DFT results

alpha-Al2O3, substitutional zinc impurity at the aluminum site (Zn_{Al}), spin magnetic moments of 2 and 1 μB in charge states +1 and 0, respectively by HISS (remark: such values missed their lab check) -> vertical emission energy for radiative electron capture at charge state +1 6.88 eV, vertical excitation energy from the VBM to the defect level, initial charge state +1 2.57 eV
penetration of atomic oxygen into the scandium-terminated (010) surface of ScSi, axes c < a < b, 1.7 O atoms/nm², from its most stable site up to 2.15 Å deep to that 2.15 to 4.3 Å deep by r2SCAN+rVV10 on rescaled rev-vdW-DF2 geometries (remark: not checked against measurements; run without spin, though it may be magnetic) -> overall classical barrier height (ZPE excluded) 0.34 eV
one bromine atom incorporated on the ruthenium sublattice of RuAl at 4.2 Å below the Al/Ru-terminated (110) face by r2SCAN+rVV10 on rescaled rev-vdW-DF2 geometries (remark: the same calculation in rev-vdW-DF2 missed its lab check on pure metals; the slab may have a lower magnetic state) -> Br_Ru defect formation energy with chemical potentials fixed by gas-phase HBr minus ½ H2 for Br and the elemental solid for Ru 3.83 eV
amorphous Ga-Zn oxide (Ga:Zn = 2:1), Zn atom (bonded to 4 O at 1.93 to 1.98 Å), defect-free, quenched sample 6 by r²SCAN (remark: such values missed their lab check; a learned potential made the glass) -> ⁶⁷Zn C_Q -15.9 MHz, EFG asymmetry parameter η 0.51
3-atom tin cluster on oxygen-covered Mo(110) (1/2 monolayer, three-fold hollows, 2×1), before reaction with the surface by RPBE (remark: the same calculation in r2SCAN+rVV10 missed its lab check) -> ΔE(upright or heaped − flat-lying) 0.52 eV
clean (100) surface of germanium with p(2×2) ordering of buckled dimers, C atom (bonded to H, C and 2 Co) of intact adsorbed dicobalt hexacarbonyl tert-butylacetylene, at a coverage of 0.78/nm² by HSE06 ΔSCF on r2SCAN+rVV10 geometries (remark: its lab check passed, but had no case like this; partly dissociated, with a bond stretched by over 18%; less sure, as electrons probably drifted into a level that the hole pulls down) -> E_B(C 1s) (adsorbate-free surface E_vac = 0, calibrated to one experimental line) 288.68 eV
amorphous gallium-zinc oxide (1:2 Ga:Zn), Zn atom (bonded to 4 O at 1.93 to 1.98 Å), defect-free, melt-quenched sample 3 by HSE06 on r2SCAN geometries (remark: such values missed their lab check; a learned potential made the glass) -> ⁶⁷Zn C_Q -16.5 MHz
outward diffusion of H at the Ni/Si-terminated NiSi(010) surface, axes b < a < c, the most weakly bound atom of an adsorbed layer of 10.4 H atoms/nm² (6 per cell), with the others left on the surface, from its most stable site 2.15 to 4.3 Å deep to that up to 2.15 Å deep by BEEF-vdW on rescaled rev-vdW-DF2 geometries (remark: not checked against measurements; not the effective barrier, as the route passes a lower minimum that would trap the atom) -> transition-state energy relative to the initial state, excluding zero-point energy 0.20 eV
CF adsorbed on Si(100)-(2×1), with one OH and one H on each dimer, and every OH on the same side of the row, coverage 0.85 per nm², reacted: its C on 2 Si, inserted into a surface bond, and in the surface 1 Si-Si bond opened by rev-vdW-DF2//r2SCAN+rVV10 (remark: not checked against measurements; the surface is metastable, as it has a lower form; other products may be lower) -> energy of reactive adsorption from the gas phase, negative for exothermic adsorption -3.49 eV
amorphous HfAl2O5 network, one Ne atom by r2SCAN on r2SCAN+rVV10 geometries (remark: not checked against measurements; a learned potential made the glass) -> dissolution energy at the most favourable site (referenced to the free gas, negative for binding, 5-cell median) 0.63 eV
normal spinel MgAl2O4, substitutional yttrium impurity at the aluminum site (Y_{Al}), chemical potentials referenced to the elemental phases by rev-vdW-DF2 with HSE06 band edges (remark: not converged with the cell's size; not checked against measurements) -> E_form (E_F at midgap) 0.94 eV, defect charge state q (E_F at midgap) 0.00 e
fluorinated monoclinic HfO2(-111) with a surface F density of 18.3 × 10¹⁴ cm⁻², I atom (bonded to Hf, and to Hf of the surface) of intact adsorbed HfI4, at a coverage of 0.76/nm² by r2SCAN ΔSCF on r2SCAN+rVV10 geometries (remark: its lab check passed, but had no case like this; the surface is metastable, as it has a lower form; at best metastable, as a reacted form is lower; a bond of the surface opens) -> E_B(I 3d5/2) (adsorbate-free surface E_vac = 0, calibrated to one experimental line) 625.44 eV